Relaxed structures from a DFT study of Cu on Zn's site at the Zn core of the 30° Shockley partial in ZnS (F-43m)

They can include metastable forms and reference structures, such as a clean host or a free molecule. Learned potentials proposed many of the starting structures, and made any amorphous part.

The defect in the dipole's cell (CuS288Zn287, charge -1), relaxed in r2SCAN:
576
Lattice="20.4859 -18.6917 0.9476 19.2474 18.6917 -1.1336 0 0 15.2456" pbc="T T T"
Zn 12.665 9.678 -0.457
Zn 25.903 9.762 -0.53
S 12.688 12.036 -0.458
S 25.898 12.073 -0.49
S 21.557 5.832 -0.361
Zn 17.111 6.577 -0.359
Zn 23.742 6.63 -0.424
S 17.1 8.921 -0.396
S 23.714 8.956 -0.443
Zn 19.303 9.706 -0.393
S 19.314 12.043 -0.376
Zn 14.905 12.798 -0.388
Zn 21.519 12.842 -0.405
Zn 21.631 3.496 -0.274
S 21.551 15.173 -0.34
Zn 17.175 15.934 -0.303
S 24.105 -0.371 -0.059
Zn 19.623 0.383 -0.084
Zn 12.996 0.327 -0.02
Cu 26.266 0.419 -0.036
S 22.017 -3.496 0.094
Zn 17.566 -2.723 0.093
Zn 24.208 -2.671 0.114
S 15.395 -3.515 0.168
S 28.74 -3.442 0.222
Zn 28.731 -5.814 0.31
S 13.269 -6.651 0.355
Zn 11.037 -2.731 0.388
Zn 30.966 -2.759 0.538
Zn 8.857 -5.839 0.552
S 8.841 -3.542 0.638
S 35.438 -3.546 0.626
Zn 4.517 -2.709 0.741
S 4.582 -0.376 0.849
S 31.138 -0.384 0.792
S 37.767 -0.414 0.757
Zn 35.597 0.38 0.8
Zn 2.422 0.409 0.914
Zn 9.141 0.306 0.965
S 35.746 2.71 0.98
Zn 4.836 3.515 1.094
Zn 31.452 3.596 1.107
S 9.328 2.674 1.223
S 31.448 5.895 1.179
Zn 29.165 0.633 1.265
S 29.248 2.88 1.334
Zn 7.123 6.592 1.256
Zn 27.017 6.683 1.345
S 11.562 5.76 1.419
S 27.013 8.991 1.366
Zn 24.813 12.867 1.427
Zn 11.577 3.371 1.468
Zn 24.914 3.516 1.507
S 24.854 5.852 1.479
Zn 13.767 6.543 1.498
Zn 20.438 6.602 1.54
S 13.775 8.904 1.456
S 20.413 8.937 1.512
Zn 15.983 9.68 1.506
Zn 22.609 9.734 1.468
S 16.006 12.028 1.518
S 22.61 12.061 1.494
Zn 18.216 12.814 1.533
S 16.123 2.708 1.612
S 22.745 2.717 1.639
Zn 18.31 3.483 1.637
S 18.243 5.822 1.553
S 18.26 15.154 1.596
Zn 20.475 15.958 1.575
S 20.743 -0.393 1.836
Zn 16.32 0.373 1.822
Zn 22.931 0.378 1.771
S 14.172 -0.411 1.89
S 27.318 -0.41 1.877
S 23.084 -15.946 2.025
S 18.693 -3.503 2.007
S 25.359 -3.489 2.038
Zn 20.879 -2.721 1.981
Zn 18.706 -15.175 2.058
S 18.765 -12.844 2.127
S 25.376 -12.831 2.119
Zn 20.973 -12.052 2.101
S 20.989 -9.717 2.121
Zn 23.196 -8.94 2.128
S 16.56 -6.616 2.147
S 23.187 -6.601 2.092
Zn 18.749 -5.828 2.089
Zn 25.391 -5.828 2.129
Zn 14.265 -2.729 2.07
Zn 27.569 -2.723 2.102
Zn 14.408 -12.042 2.209
S 14.395 -9.733 2.248
S 27.622 -9.739 2.195
Zn 16.587 -8.935 2.165
S 29.846 -6.613 2.233
Zn 29.836 -8.981 2.285
Zn 12.161 -5.868 2.268
S 12.128 -3.582 2.257
Zn 9.97 -8.935 2.389
S 9.956 -6.632 2.441
Zn 32.066 -5.879 2.388
S 32.104 -3.516 2.443
Zn 34.342 -2.771 2.532
S 5.58 -3.507 2.634
Zn 7.796 -2.696 2.564
S 7.836 -0.389 2.749
S 34.465 -0.422 2.69
Zn 32.32 0.42 2.714
Zn 38.876 0.391 2.67
S 1.314 -0.393 2.811
Zn 5.707 0.405 2.76
Zn 34.688 3.519 2.894
S 5.931 2.745 3.001
S 32.478 2.731 2.996
Zn 8.204 3.434 3.114
Zn 30.343 6.674 3.098
Zn 28.109 3.631 3.247
S 8.221 5.806 3.169
S 28.139 5.924 3.244
Zn 10.447 6.543 3.307
S 10.454 8.916 3.257
Zn 25.903 9.761 3.281
S 25.897 12.073 3.322
S 12.767 2.667 3.416
S 14.911 5.803 3.416
Zn 23.739 6.629 3.381
S 17.1 8.921 3.415
S 23.714 8.955 3.369
Zn 12.665 9.678 3.353
Zn 19.302 9.706 3.418
S 12.687 12.037 3.351
S 19.314 12.043 3.435
Zn 14.905 12.798 3.422
Zn 21.519 12.842 3.406
S 26.001 2.745 3.465
Zn 14.957 3.452 3.496
Zn 21.627 3.499 3.527
S 21.555 5.832 3.451
Zn 17.111 6.577 3.451
S 21.551 15.173 3.472
Zn 17.175 15.935 3.508
S 19.446 2.717 3.558
S 10.935 -0.54 3.698
S 17.451 -0.398 3.744
S 24.018 -0.4 3.745
Zn 19.62 0.387 3.721
Zn 26.152 0.434 3.691
Zn 12.996 0.327 3.792
Zn 21.998 -15.169 3.935
S 22.01 -3.499 3.905
Zn 17.565 -2.724 3.903
Zn 24.207 -2.73 3.918
S 19.78 -15.965 3.957
S 22.063 -12.83 4.004
Zn 17.681 -12.053 4.039
Zn 24.282 -12.057 4.024
S 24.303 -9.711 4.037
Zn 19.884 -8.939 4.027
S 19.865 -6.609 3.999
S 26.524 -6.597 4.048
Zn 22.062 -5.832 3.989
S 15.394 -3.516 3.979
S 28.752 -3.46 4.046
S 15.479 -12.852 4.105
S 17.685 -9.727 4.066
Zn 26.52 -8.953 4.092
Zn 15.443 -5.831 4.055
Zn 28.736 -5.833 4.126
Zn 13.288 -8.956 4.162
S 13.268 -6.653 4.167
Zn 11.037 -2.732 4.199
S 11.081 -9.713 4.282
Zn 8.857 -5.839 4.363
S 8.841 -3.542 4.449
S 35.437 -3.545 4.435
Zn 30.981 -2.779 4.353
Zn 4.517 -2.709 4.553
S 31.175 -0.403 4.616
S 37.764 -0.414 4.566
Zn 35.592 0.38 4.606
S 4.582 -0.376 4.66
Zn 2.422 0.409 4.724
Zn 9.141 0.306 4.777
S 35.744 2.709 4.79
Zn 4.836 3.515 4.906
Zn 31.457 3.594 4.916
S 9.328 2.674 5.035
S 31.445 5.891 4.99
Zn 29.229 0.615 5.085
S 29.247 2.863 5.146
Zn 7.123 6.591 5.067
S 11.562 5.759 5.23
Zn 27.02 6.683 5.161
S 27.013 8.989 5.177
Zn 24.812 12.867 5.239
Zn 11.577 3.37 5.279
S 24.852 5.856 5.291
Zn 13.766 6.543 5.309
S 13.775 8.904 5.267
S 20.412 8.938 5.323
Zn 15.982 9.68 5.317
Zn 22.608 9.734 5.279
S 16.005 12.029 5.328
S 22.61 12.061 5.305
Zn 18.216 12.814 5.344
S 16.122 2.708 5.424
Zn 18.309 3.484 5.449
Zn 24.89 3.536 5.361
S 18.242 5.822 5.365
Zn 20.436 6.604 5.353
S 18.259 15.154 5.407
Zn 20.474 15.959 5.386
S 22.736 2.719 5.454
S 20.733 -0.397 5.649
Zn 16.319 0.374 5.634
Zn 22.901 0.393 5.628
S 14.171 -0.411 5.701
S 27.317 -0.39 5.662
S 23.084 -15.946 5.836
S 18.691 -3.505 5.818
Zn 20.876 -2.727 5.797
Zn 18.704 -15.175 5.868
S 18.764 -12.844 5.938
S 25.375 -12.831 5.93
Zn 20.972 -12.053 5.912
S 20.988 -9.717 5.932
Zn 23.195 -8.941 5.939
S 23.187 -6.6 5.904
Zn 18.747 -5.831 5.901
Zn 25.393 -5.839 5.942
S 25.357 -3.49 5.854
Zn 14.264 -2.729 5.881
Zn 27.565 -2.746 5.905
Zn 14.406 -12.044 6.02
S 27.622 -9.739 6.007
Zn 16.585 -8.937 5.977
S 16.558 -6.618 5.959
S 14.393 -9.735 6.059
Zn 29.837 -8.987 6.099
S 29.849 -6.619 6.05
Zn 12.16 -5.869 6.08
S 12.127 -3.582 6.069
Zn 9.97 -8.935 6.201
Zn 32.071 -5.886 6.202
S 9.956 -6.633 6.252
S 32.111 -3.524 6.261
Zn 34.348 -2.774 6.345
S 5.58 -3.508 6.445
Zn 7.796 -2.696 6.376
S 34.478 -0.425 6.505
Zn 32.342 0.424 6.54
Zn 38.875 0.391 6.479
S 1.314 -0.393 6.621
S 7.836 -0.39 6.561
Zn 5.707 0.405 6.571
Zn 34.69 3.521 6.706
S 5.931 2.745 6.813
S 32.479 2.734 6.808
Zn 8.204 3.434 6.925
Zn 30.345 6.674 6.911
S 8.221 5.806 6.981
Zn 28.116 3.628 7.069
S 28.141 5.919 7.056
Zn 10.447 6.541 7.119
S 10.455 8.913 7.071
Zn 25.903 9.761 7.093
S 25.897 12.072 7.133
S 12.767 2.667 7.227
S 14.91 5.803 7.227
Zn 23.736 6.632 7.201
S 17.099 8.922 7.227
S 23.713 8.955 7.181
Zn 12.666 9.675 7.166
Zn 19.301 9.706 7.23
S 12.69 12.034 7.165
S 19.313 12.044 7.247
Zn 14.907 12.796 7.235
Zn 21.518 12.842 7.218
S 26.004 2.744 7.282
Zn 14.957 3.452 7.308
S 21.554 5.833 7.263
Zn 17.11 6.577 7.263
S 21.55 15.174 7.283
Zn 17.177 15.934 7.32
S 19.443 2.716 7.371
Zn 21.62 3.503 7.352
S 10.935 -0.54 7.51
Zn 19.616 0.387 7.542
Zn 26.154 0.438 7.536
S 17.449 -0.398 7.557
S 24.022 -0.4 7.559
Zn 12.996 0.327 7.604
Zn 21.998 -15.168 7.745
S 22.008 -3.5 7.718
Zn 17.564 -2.725 7.717
Zn 24.204 -2.736 7.742
S 19.78 -15.965 7.767
S 22.063 -12.83 7.815
Zn 24.282 -12.056 7.835
S 24.304 -9.71 7.849
Zn 19.884 -8.939 7.839
S 19.864 -6.609 7.81
Zn 22.062 -5.834 7.803
S 15.393 -3.516 7.791
S 15.479 -12.851 7.916
Zn 17.681 -12.053 7.851
S 17.684 -9.727 7.878
Zn 26.521 -8.953 7.904
S 26.525 -6.595 7.861
Zn 15.442 -5.832 7.867
Zn 28.736 -5.83 7.937
S 28.75 -3.449 7.851
Zn 13.287 -8.956 7.974
S 13.267 -6.653 7.978
Zn 11.037 -2.732 8.011
S 11.08 -9.714 8.093
Zn 8.857 -5.839 8.175
S 35.441 -3.547 8.248
Zn 30.985 -2.778 8.165
S 8.841 -3.543 8.261
Zn 4.516 -2.709 8.364
S 31.178 -0.401 8.429
S 37.77 -0.414 8.378
Zn 35.602 0.381 8.42
S 4.581 -0.375 8.472
Zn 2.421 0.409 8.536
Zn 9.141 0.305 8.588
S 35.746 2.711 8.601
Zn 4.836 3.515 8.717
Zn 31.461 3.597 8.732
S 9.328 2.674 8.846
S 31.446 5.894 8.803
Zn 29.244 0.621 8.938
Zn 7.123 6.591 8.879
S 29.252 2.868 8.966
S 11.562 5.759 9.042
Zn 27.021 6.681 8.977
S 27.013 8.987 8.988
Zn 24.812 12.867 9.05
Zn 11.577 3.37 9.091
S 24.853 5.853 9.103
Zn 13.767 6.543 9.122
S 13.775 8.903 9.08
S 20.412 8.938 9.135
Zn 15.982 9.68 9.13
Zn 22.607 9.734 9.092
S 16.006 12.028 9.141
S 22.609 12.061 9.116
S 16.122 2.708 9.236
Zn 24.894 3.533 9.196
S 18.242 5.822 9.176
Zn 20.435 6.603 9.168
Zn 18.216 12.814 9.157
S 18.26 15.154 9.22
Zn 20.474 15.959 9.199
S 22.738 2.718 9.267
Zn 18.309 3.484 9.265
Zn 16.32 0.374 9.449
S 14.172 -0.411 9.513
S 20.738 -0.396 9.462
S 27.32 -0.382 9.468
Zn 22.908 0.392 9.461
S 23.084 -15.945 9.648
S 18.691 -3.504 9.63
Zn 20.876 -2.726 9.615
Zn 18.706 -15.174 9.679
S 18.765 -12.843 9.749
S 25.375 -12.83 9.742
Zn 20.973 -12.052 9.724
S 20.989 -9.716 9.744
S 23.187 -6.599 9.716
Zn 18.747 -5.83 9.714
S 25.359 -3.487 9.668
Zn 14.264 -2.729 9.693
Zn 27.567 -2.742 9.722
Zn 14.408 -12.042 9.833
S 27.622 -9.739 9.819
Zn 16.586 -8.936 9.789
Zn 23.196 -8.94 9.751
S 16.559 -6.617 9.77
Zn 25.393 -5.836 9.757
S 14.393 -9.734 9.871
Zn 29.837 -8.985 9.91
S 29.848 -6.616 9.86
Zn 12.16 -5.869 9.892
S 12.127 -3.583 9.88
Zn 9.97 -8.936 10.014
Zn 32.07 -5.885 10.014
S 9.955 -6.634 10.063
S 32.111 -3.524 10.072
Zn 34.348 -2.774 10.157
Zn 7.796 -2.696 10.187
S 5.58 -3.507 10.256
S 34.486 -0.426 10.315
Zn 38.877 0.392 10.293
S 1.315 -0.393 10.434
S 7.835 -0.389 10.372
Zn 5.706 0.405 10.382
Zn 32.352 0.425 10.357
Zn 34.693 3.521 10.518
S 5.931 2.745 10.624
S 32.484 2.736 10.62
Zn 8.204 3.434 10.736
Zn 30.344 6.674 10.726
S 8.221 5.806 10.792
Zn 28.113 3.627 10.898
S 28.142 5.92 10.87
Zn 10.447 6.543 10.931
S 10.454 8.915 10.882
Zn 25.902 9.762 10.904
S 25.897 12.073 10.943
S 12.767 2.667 11.039
S 14.91 5.803 11.039
Zn 23.737 6.63 11.017
S 17.099 8.921 11.038
S 23.713 8.955 10.991
Zn 12.666 9.676 10.978
Zn 19.302 9.706 11.042
S 12.688 12.035 10.977
Zn 14.906 12.797 11.047
Zn 21.519 12.842 11.03
S 26.007 2.738 11.101
Zn 14.957 3.452 11.12
S 21.555 5.83 11.074
Zn 17.11 6.577 11.076
S 19.313 12.044 11.059
S 21.551 15.174 11.095
Zn 17.176 15.934 11.132
S 19.446 2.716 11.182
Zn 21.628 3.497 11.176
S 10.934 -0.54 11.321
S 17.454 -0.397 11.368
S 24.031 -0.397 11.376
Zn 12.996 0.327 11.415
Zn 19.624 0.386 11.361
Zn 26.174 0.427 11.403
S 22.011 -3.498 11.53
Zn 17.566 -2.723 11.53
S 19.78 -15.964 11.579
Zn 21.998 -15.168 11.557
S 22.064 -12.83 11.626
Zn 24.282 -12.056 11.647
S 19.866 -6.608 11.622
Zn 22.063 -5.831 11.617
S 15.395 -3.515 11.602
Zn 24.207 -2.727 11.563
S 15.481 -12.85 11.727
Zn 17.683 -12.052 11.662
S 17.686 -9.726 11.689
S 24.304 -9.71 11.66
Zn 26.52 -8.951 11.716
Zn 19.885 -8.938 11.651
S 26.525 -6.594 11.673
Zn 15.443 -5.831 11.679
Zn 28.736 -5.823 11.748
S 28.751 -3.449 11.659
Zn 13.288 -8.955 11.787
S 13.268 -6.653 11.79
Zn 11.037 -2.731 11.822
S 11.081 -9.714 11.905
Zn 8.857 -5.839 11.987
Zn 30.983 -2.771 11.975
S 8.841 -3.542 12.072
S 35.439 -3.547 12.062
Zn 4.517 -2.709 12.176
S 31.19 -0.399 12.234
S 37.769 -0.414 12.191
Zn 35.599 0.381 12.236
S 4.582 -0.376 12.283
Zn 2.422 0.409 12.348
Zn 9.141 0.306 12.4
S 35.747 2.71 12.414
Zn 4.836 3.515 12.529
Zn 31.454 3.595 12.546
S 31.45 5.894 12.614
Zn 29.236 0.606 12.731
S 9.328 2.674 12.657
Zn 7.123 6.592 12.69
S 29.257 2.863 12.78
Zn 27.017 6.685 12.789
S 27.013 8.992 12.798
Zn 11.577 3.37 12.902
S 11.562 5.759 12.853
S 24.853 5.852 12.912
Zn 13.767 6.543 12.933
S 13.775 8.904 12.891
S 20.413 8.938 12.946
Zn 15.983 9.68 12.941
Zn 22.609 9.734 12.903
S 22.61 12.061 12.928
Zn 24.813 12.867 12.861
S 16.123 2.708 13.047
Zn 24.915 3.522 13.043
S 18.243 5.822 12.987
Zn 20.437 6.603 12.979
S 16.006 12.028 12.953
Zn 18.216 12.814 12.968
S 18.26 15.154 13.031
Zn 20.475 15.959 13.01
S 22.747 2.71 13.078
Zn 18.311 3.483 13.076
S 14.172 -0.411 13.324
S 20.751 -0.392 13.273
S 27.33 -0.368 13.3
Zn 16.32 0.373 13.258
Zn 22.945 0.377 13.317
S 18.694 -3.502 13.441
Zn 20.88 -2.719 13.43
S 23.084 -15.946 13.459
Zn 18.706 -15.174 13.492
Zn 20.973 -12.051 13.535
S 23.189 -6.599 13.527
Zn 18.749 -5.828 13.526
S 25.36 -3.484 13.48
Zn 14.265 -2.729 13.504
Zn 27.558 -2.692 13.518
S 18.765 -12.843 13.561
S 25.376 -12.83 13.553
Zn 14.409 -12.042 13.644
S 20.99 -9.716 13.555
S 27.622 -9.738 13.63
Zn 16.588 -8.935 13.6
Zn 23.196 -8.938 13.563
S 16.56 -6.616 13.582
Zn 25.393 -5.824 13.568
S 14.395 -9.733 13.682
Zn 29.836 -8.982 13.721
S 29.847 -6.614 13.671
Zn 12.161 -5.868 13.703
S 12.128 -3.582 13.691
Zn 9.97 -8.935 13.825
Zn 32.067 -5.88 13.825
S 9.956 -6.632 13.875
S 32.106 -3.52 13.886
Zn 34.342 -2.772 13.969
Zn 7.796 -2.696 13.999
S 5.58 -3.507 14.068
S 34.478 -0.424 14.13
Zn 38.876 0.391 14.105
S 1.315 -0.393 14.245
S 7.836 -0.389 14.184
Zn 5.707 0.405 14.194
Zn 32.338 0.422 14.172
Zn 34.691 3.521 14.33
S 5.931 2.745 14.435
S 32.484 2.735 14.433
Zn 8.204 3.434 14.548
Zn 30.346 6.678 14.535
S 8.221 5.806 14.604
Zn 28.076 3.635 14.693
S 28.147 5.932 14.677
Zn 10.447 6.543 14.742
S 10.454 8.915 14.692
S 12.767 2.667 14.85
S 26.021 2.698 14.901
Zn 14.958 3.452 14.931
S 14.911 5.803 14.85
S 19.447 2.716 14.993
S 10.935 -0.54 15.132
S 17.452 -0.397 15.178
S 19.78 -15.965 15.391
Zn 21.998 -15.168 15.369
S 22.064 -12.83 15.438
S 19.867 -6.608 15.433
Zn 22.065 -5.825 15.426
S 15.482 -12.85 15.539
Zn 17.683 -12.052 15.474
Zn 24.282 -12.056 15.458
S 17.687 -9.726 15.5
S 24.304 -9.711 15.471
Zn 19.886 -8.937 15.461
Zn 26.52 -8.95 15.527
S 26.525 -6.595 15.483
Zn 15.444 -5.83 15.49
Zn 13.29 -8.953 15.597
S 11.084 -9.71 15.716
